DFT results

With r²SCAN+rVV10, we obtain for LiB₂₈N₂₈ (space group P2/m) (remark: the magnetic order is undecided) a maximum on-site magnetic moment of 0.08 μB and a magnetization of 0.02 T.
Calculations on NiHf(BO₃)₂ (space group R-3) with r²SCAN yield a maximum on-site magnetic moment of 1.69 μB, a magnetization of 0.00 T and a ferromagnetic stabilization energy relative to the lowest competing magnetic order of -2 meV per magnetic atom.
With r²SCAN, we obtain for Na₃Mo₈N₁₂ (space group C2/m) a maximum on-site magnetic moment of 0.81 μB, a magnetization of 0.00 T, an absolute value of the spin polarization at EF of 0.00 % and a ferromagnetic stabilization energy relative to the lowest competing magnetic order of -48 meV per magnetic atom.
Calculations on Fe₁₃Ga₃ (space group Amm2) with r²SCAN yield a maximum on-site magnetic moment of 2.79 μB, a magnetization of 2.03 T, an absolute value of the spin polarization at EF of 43 % and a ferromagnetic stabilization energy relative to the lowest competing magnetic order of 108 meV per magnetic atom.
With r²SCAN, we obtain for LaSc₄GeN₃ (space group Cmcm) (remark: the magnetic order is undecided) a maximum on-site magnetic moment of 0.12 μB, a magnetization of 0.10 T and an absolute value of the spin polarization at EF of 17 %.
Calculations on Rb₂MnSnSe₂S₂ (space group P-42₁m) with r²SCAN+rVV10 yield a maximum on-site magnetic moment of 4.27 μB, a magnetization of 0.00 T and a ferromagnetic stabilization energy relative to the lowest competing magnetic order of -11 meV per magnetic atom.
Calculations on Ba₂CoNbO₆ (space group I4/mmm) with r²SCAN (remark: the magnetic order is undecided) yield a maximum on-site magnetic moment of 2.91 μB, a magnetization of 0.35 T and a ferromagnetic stabilization energy relative to the lowest competing magnetic order of -2 meV per magnetic atom.
Calculations on MoHg₇As₇P₆ (space group R3) with r²SCAN+rVV10 (remark: the magnetic order is undecided) yield a maximum on-site magnetic moment of 2.04 μB, a magnetization of 0.07 T and a ferromagnetic stabilization energy relative to the lowest competing magnetic order of 1 meV per magnetic atom.
With r²SCAN, we obtain for Ca₃SbN (space group Cmcm) a maximum on-site magnetic moment of 0.07 μB, a magnetization of 0.05 T and an absolute value of the spin polarization at EF of 78 %.
With r²SCAN, we obtain for Nd₆GeV₅O₂₄ (space group Imm2) (remark: 4f moments left out; the magnetic order is undecided) a maximum on-site magnetic moment of 0.17 μB, a magnetization of 0.02 T and a ferromagnetic stabilization energy relative to the lowest competing magnetic order of 0.0 meV per magnetic atom.
Calculations on YFe₁₁Si (space group Imm2) with PBEsol yield a maximum on-site magnetic moment of 2.32 μB, a magnetization of 1.52 T, an absolute value of the spin polarization at EF of 2 % and a ferromagnetic stabilization energy relative to the lowest competing magnetic order of 14 meV per magnetic atom.
Calculations on Ni₅SiO₇ (space group C2/m) with r²SCAN+U yield a maximum on-site magnetic moment of 1.70 μB, a magnetization of 0.00 T and a ferromagnetic stabilization energy relative to the lowest competing magnetic order of -85 meV per magnetic atom.